an extra Bi atom in amorphous NbN, relaxed from the largest voids, mean over sites; r2SCAN (remark: a learned potential made the glass); Q<sub>B</sub>(Bi), relaxed site -0.43 e; Bi Bader volume at the local minimum 25.7 Å³; atomic magnetic moment of Bi at a local energy minimum 0 Bohr magnetons; distance from Bi to its nearest neighbor at rest 2.64 Å
CH<sub>3</sub>NCH(a) → CH<sub>3</sub>N(a) + CH(a) at the Al-terminated Ni<sub>2</sub>Al<sub>3</sub>(10-11) surface; optB88-vdW//rev-vdW-DF2 (remark: the same calculation in rev-vdW-DF2 missed its lab check); forward activation barrier from the adsorbed reactant 1.51 eV
Zn<sub>2</sub>SnO<sub>4</sub> (P<sub>4122</sub>) with 12.5% Hf substitution for Zn (3.1×10²¹ cm⁻³), periodic array of neutral dopants, site beside 6 O, at the undoped r2SCAN lattice, site symmetry 1, no spin-orbit coupling; r2SCAN (remark: not checked against measurements; another form is close in energy, and other methods may prefer it); valence-band shift ΔE<sub>v</sub> relative to the undoped crystal, aligned at the host cores -0.087 eV; spectral weight P<sub>Km</sub>(k) of the valence band edge state 66 %; Hf-projected weight of the valence-band edge 0.5 %
ferroelectric Pca2_1 ZrO<sub>2</sub>(001) film sandwiched between Al(110) electrodes under short-circuit conditions, 8 cation planes thick, fcc Al strained to fit the film, abrupt single-domain model, polarization counted from cubic fluorite, polarized from bottom to top, with one O moved from the film's outermost layer into the electrode at the top interface, one per 80 Å², neutral cell; LDA on r2SCAN+rVV10 geometries (remark: the same calculation in r2SCAN+rVV10 missed its lab check; the electrode is strained by up to 6.5%; an electrode reconstructed); energy to transfer that O atom into the electrode 0.22 eV
bixbyite In2O3 in Ia-3, Ba on In's site, S6-symmetric In site, charge -1, no free-carrier scattering, 1e20 defects/cm³; PBEsol (partly with r2SCAN force constants) + T-matrix and Boltzmann transport (remark: the same calculation in r2SCAN missed its lab check on dopants that give free carriers; rough, as an atom is too loosely held to be harmonic); mean rate of pure mass-difference scattering of phonons by defects at 0.5 THz 0.00066 ns⁻¹; mean rate of pure mass-difference scattering of phonons by defects at 1 THz 0.011 ns⁻¹; mean rate of pure mass-difference scattering of phonons by defects at 1.5 THz 0.067 ns⁻¹; mean rate of pure mass-difference scattering of phonons by defects at 2 THz 0.30 ns⁻¹; mean rate of pure mass-difference scattering of phonons by defects at 3 THz 5.3 ns⁻¹; mean rate of pure mass-difference scattering of phonons by defects at 4 THz 4.0 ns⁻¹
isolated Co adatom at the B-type step (triangular microfacet) on Ti(0001); PBEsol (remark: the same calculation in r2SCAN+rVV10 missed its lab check on metal adatoms); energy change on adsorbing a free atom at the step's foot (negative if bound) -6.289 eV
In-Ga-Zn oxide (amorphous, 2:1:2 metal atomic ratio), O atom (bonded to 1 In, 1 Ga and 2 Zn; 2.61 Å from the defect) at an O vacancy holding one H (charge -1; as H on metal; the missing O was bonded to 2 In and 2 Zn; nearest metals In at 2.0 Å, Zn at 2.0 Å, In at 2.1 Å, Zn at 2.3 Å and Ga at 3.4 Å); LAK on r2SCAN geometries (remark: such values missed their lab check; a learned potential made the glass; it may ionize in a larger cell; metals trap two of the electrons, and in HSE06 such forms are almost never as stable as charge +1); ¹⁷O C_Q -2.80 MHz
the first intermediate in the aqueous cleavage of the Si-As bond of SiH2(OH)-AsH2 (a cluster model of arsenic-doped silicon) by F⁻ with NH4⁺, 3 further explicit waters, etchant at 1 mol/L, its parts already together, associative path; at this point: adduct; B3LYP-D4/C-PCM; length of the Si–As bond to the leaving group 2.405 Å; length of the new Si-F bond 1.839 Å; ∠(new ligand–central atom–leaving group) 88 deg